{"compound": "CpHf(NMe2)3/Rh(111), bare surface", "system": "not dissociated, surface concentration 1.01E14 cm-2", "method": "r2SCAN+rVV10", "remark": "partly dissociated, with a bond stretched by over 18%", "deformation energy of the adsorbate [eV]": 4.88, "interaction energy of the deformed adsorbate and surface [eV]": -9.55}